We ran HSE06 ΔSCF on r²SCAN+rVV10 geometries on a Co atom (bonded to 7 C, and to Al of the surface) of intact adsorbed CoCp(CO)2 on clean AlN(10-10) surface (coverage 1.08 per nm²) (remark: not checked against measurements; less sure for a transition metal in a compound) and found that its core-level Co 2p3/2 binding-energy shift (relative to Co bonded to 7 C in gaseous CoCp(CO)2) is -0.76 eV.
When a Co atom (in C5H5Co; bonded to 5 C, and to 3 Co of the surface) of the adsorbed product of the step Co(C5H5)(CO)* → Co(C5H5)* + CO* (earlier: CoCp(CO)2 dissociates at its bond to CO) on pristine Co(0001) (coverage 1.19 per nm²) is calculated with r²SCAN ΔSCF on r²SCAN+rVV10 geometries (remark: its lab check passed, but had no case like this; the product may have lower forms; about the mean of a spin-split line; less sure for a transition metal in a compound), the core-level Co 2p3/2 binding-energy shift (relative to the substrate's own line) is 0.06 eV, the initial-state part of the Co 2p3/2 shift (relative to the substrate's own line) is -0.12 eV and the final-state (screening) part of the Co 2p3/2 shift (relative to the substrate's own line) is 0.18 eV.
We ran PBEsol ΔSCF on r²SCAN+rVV10 geometries on a surface Co atom (bonded to 7 Si, and to Si of the adsorbate; 0.5 Å below the adsorbate-free surface's top heavy atom) beside intact adsorbed SiH3 on clean CoSi$_2$(111) with the surface stacking sequence Si/Co/Si (coverage 0.91 per nm²) (remark: its lab check passed, but had no case like this) and found that its core-level Co 2p3/2 binding-energy shift (relative to the substrate's own line) is 0.14 eV.
When a Co atom (bonded to 7 C) of intact adsorbed CoCp(CO)2 on clean anatase TiO$_2$(101) surface (coverage 0.86 per nm²) is calculated with r²SCAN ΔSCF on r²SCAN+rVV10 geometries (remark: not checked against measurements; less sure for a transition metal in a compound), the core-level Co 2p3/2 binding-energy shift (relative to Co bonded to 7 C in gaseous CoCp(CO)2) is -0.15 eV, the initial-state part of the Co 2p3/2 shift (relative to Co bonded to 7 C in gaseous CoCp(CO)2) is 0.96 eV and the final-state (screening) part of the Co 2p3/2 shift (relative to Co bonded to 7 C in gaseous CoCp(CO)2) is -1.11 eV.
When a Co atom (in C11H10Co2O5; bonded to 4 C and Co, and to Mo of the surface) of the adsorbed product of the step CCTBA → CO* + C11H10Co2O5* (CCTBA dissociates at its Co-C bond) on pristine Mo(110) (coverage 0.89 per nm²) is calculated with RPBE ΔSCF on r²SCAN+rVV10 geometries (remark: not checked against measurements; the product may have lower forms; less sure for a transition metal in a compound), the core-level Co 2p3/2 binding-energy shift (relative to Co bonded to 5 C and Co in gaseous CCTBA, after adding the adsorbate-free surface's work function) is -3.01 eV.
When a Co atom (bonded to 7 C, and to Zr of the surface) of intact adsorbed CoCp(CO)2 on bare monoclinic ZrO2(-111) (coverage 0.75 per nm²) is calculated with PBEsol ΔSCF on r²SCAN+rVV10 geometries (remark: not checked against measurements; less sure, as electrons probably drifted into a level that the hole pulls down; less sure for a transition metal in a compound), the core-level Co 2p3/2 binding-energy shift (relative to Co bonded to 7 C in gaseous CoCp(CO)2) is -1.37 eV.
When a Co atom (in C2CoNO3; bonded to N and 2 C, and to O of the surface) of the adsorbed product of the step Co(CO)3(NO) → Co(CO)2(NO)* + CO on (101) surface of α-cristobalite SiO$_2$ with a single-silanol density of 4.9 nm⁻² (coverage 0.61 per nm²) is calculated with r²SCAN ΔSCF on r²SCAN+rVV10 geometries (remark: not checked against measurements; the product may have lower forms; less sure for a transition metal in a compound), the core-level Co 2p3/2 binding-energy shift (relative to Co bonded to N and 3 C in gaseous Co(CO)3(NO)) is -1.39 eV, the initial-state part of the Co 2p3/2 shift (relative to Co bonded to N and 3 C in gaseous Co(CO)3(NO)) is -0.96 eV and the final-state (screening) part of the Co 2p3/2 shift (relative to Co bonded to N and 3 C in gaseous Co(CO)3(NO)) is -0.43 eV.
We ran r²SCAN ΔSCF on r²SCAN+rVV10 geometries on a Co atom (in C10H9Co2O4; bonded to 3 C and Co, and to 2 Ir of the surface; one of 2 alike) of reacted dicobalt hexacarbonyl tert-butylacetylene (split into C10H9Co2O4 (on Ir), 2 × CO (on Ir) and H (on Ir)) on pristine Ir(111) (coverage 0.63 per nm²) (remark: not checked against measurements; other products may be lower; less sure for a transition metal in a compound) and found that its core-level Co 2p3/2 binding-energy shift (relative to Co bonded to 5 C and Co in gaseous CCTBA, after adding the adsorbate-free surface's work function) is -2.63 eV, its initial-state part of the Co 2p3/2 shift (relative to Co bonded to 5 C and Co in gaseous CCTBA, after adding the adsorbate-free surface's work function) is -0.32 eV and its final-state (screening) part of the Co 2p3/2 shift (relative to Co bonded to 5 C and Co in gaseous CCTBA, after adding the adsorbate-free surface's work function) is -2.31 eV.